{"compound": "β-Ga2O3", "space_group": "C2/m", "system": "Sr on Ga's site, charge +2, spin 3/2, on the Ga site with 6 O at a mean 2.00 Å, about Cs symmetry, nucleus: Ga with 4 O at 1.81 to 1.87 Å, 3.89 Å from the atom with the most spin, mean of 2 alike", "method": "DD-PBE0 on HSE06 geometries", "remark": "a lower, rearranged state exists; a state with opposed spins is lower; the ground state is unsure; the isotropic part lacks core polarization", "isotropic ⁶⁹Ga hyperfine coupling a [MHz]": -18.4, "axial ⁶⁹Ga hyperfine coupling b (A∥ = a + 2b) [MHz]": -0.28}
{"compound": "GaN (gallium nitride)", "system": "(Ca(Ga) + Si(Ga)) complex, charge +1, spin 1/2, about C1 symmetry, nucleus: Ga with 4 N at 1.94 to 1.95 Å, 3.38 Å from the atom with the most spin", "method": "DD-PBE0 on HSE06 geometries", "remark": "the isotropic part lacks core polarization", "isotropic ⁶⁹Ga hyperfine coupling a [MHz]": -12.7, "axial ⁶⁹Ga hyperfine coupling b (A∥ = a + 2b) [MHz]": 0.53}